Computed values

GLLB-SC gives Mg₂Cd₂SSe₃ [Cm, #8] a mean electron effective mass of 0.18 electron masses.
r²SCAN gives MgGa₂Se₄ [P-42m, #111] a mean electron effective mass of 0.18 electron masses.